| Crystal | Symmetry | Method | Remark | Magnetic moment per atom [μB per atom] | experimental value |
|---|---|---|---|---|---|
| cubic WB | P213, cubic | PBE | - | 0.00 | - |
| TiOF2 | R-3 | r2SCAN | - | 0.00 | - |
| orthorhombic HIO3 | P212121, orthorhombic | r2SCAN+D4 | - | 0.00 | - |
| ilmenite-type BiAgO3 | - | r2SCAN+rVV10 | - | 0.00 | - |
| rhombohedral UBa3Sb3 | R3c, rhombohedral | PBE | - | 0.00 | - |
| monoclinic Tl10Cd2Cs5 | C2/m, monoclinic | PBEsol | - | 0.00 | - |
| cubic RuAsSe | P213, cubic | r2SCAN | - | 0.25 | - |
| hexagonal Hf2LuB6 | P6/mmm, hexagonal | r2SCAN | - | 0.00 | - |
| tetragonal ZnFeRbAs2 | P42/mmc, tetragonal | r2SCAN+rVV10 | - | 0.00 | - |
| L21 SnZrCo2 | - | r2SCAN | - | 0.50 | saturation moment per atom = 0.378 μB (L2_1) |
| tetragonal Ce4SrO9 | I-4, tetragonal | r2SCAN | - | 0.00 | - |
| NiTc2O8 | P-3m1 | r2SCAN+U | the magnetic order is undecided | 0.18 | - |